DFT results

| formula | space group | theory | remark | ΔE_f [eV per atom] |
|---|---|---|---|---|
| Ta₂Nb₃Te₄ | Cm | GGA-PBEsol | - | -0.32 |
| W₂Co₃ | Fdd2 | PET-OMat-S (machine-learned potential) | - | 0.09 |
| Mg₃Ta₂TiOs₆ | Cmmm | r²SCAN | - | -0.20 |
| VNi₆Si | P4/mmm | TM | doubtful: it includes the strain energy of another functional's geometry | -0.38 |